Computed values

BP(110)–Tb interface by r²SCAN -> energy per unit interface area -1.53 J/m²
ScAs on BP(001) by r²SCAN -> energy per unit interface area 0.787 J/m²
Pm-3m Ni$_3$Ge(100) on top of Pm-3m VRh$_3$(100) by r2SCAN+rVV10 -> work of separation (WoS) 5.49 J/m², closest atomic contact across the interface 2.32 Å, contact potential difference Φ(Ni$_3$Ge) − Φ(VRh$_3$) 0.229 eV
HgI$_2$/In2Se3-tet heterobilayer by r2SCAN+rVV10 with HSE06 band edges -> conduction band offset E$_c$(HgI$_2$) − E$_c$(In$_2$Se$_3$-tet) 0.104 eV
Cmc21 SrBi2Ta2O9(100) on Fd-3m MgAl2O4(100) by r2SCAN+rVV10 with HSE06 band edges -> valence band offset E$_v$(SrBi$_2$Ta$_2$O$_9$) − E$_v$(MgAl$_2$O$_4$) 0.111 eV, conduction band offset E$_c$(SrBi$_2$Ta$_2$O$_9$) − E$_c$(MgAl$_2$O$_4$) -3.42 eV
Pbca PdSe$_2$(001)/P6$_3$/m LaBr$_3$(10-11) heterostructure by r2SCAN+rVV10 with HSE06 band edges -> valence band offset E$_v$(PdSe$_2$) − E$_v$(LaBr$_3$) 2.50 eV
Sc$_7$Si$_2$Te$_2$ [#44] by r²SCAN -> relative mass increase Δm/m$_0$ for the first Mg uptake step 45.3 %
Fm-3m PbTe(100) on I4/mmm Ba2HfS4(001) by r2SCAN+rVV10 -> work of separation (WoS) 0.440 J/m², closest atomic contact across the interface 3.21 Å, interface dipole potential 0.872 eV
Fm-3m GeTe(110) on I-42d CuGaTe2(110) by r2SCAN+rVV10 with HSE06 band edges -> valence band offset E$_v$(GeTe) − E$_v$(CuGaTe$_2$) 0.388 eV, conduction band offset E$_c$(GeTe) − E$_c$(CuGaTe$_2$) -0.530 eV
Si$_{0.6875}$Ge$_{0.1875}$Sn$_{0.125}$/Ge interface (substrate: Ge(001)) by HSE06 + SOC -> valence band offset E$_v$(Si$_{0.6875}$Ge$_{0.1875}$Sn$_{0.125}$) − E$_v$(Ge) -0.326 eV, computed E$_g$(Ge) 0.716 eV
Pnma NiSi(001) on top of Pnma BaCl$_2$(100) by r2SCAN+rVV10 (remark: this method failed a lab check: work of separation) -> work of separation (WoS) 0.526 J/m²
monolayer HfS2 on TiS2 by r2SCAN+rVV10 with HSE06 band edges (remark: this method failed a lab check: a barrier's change between two contacts, against spectra) -> n-type SBH 0.935 eV, p-type SBH 1.12 eV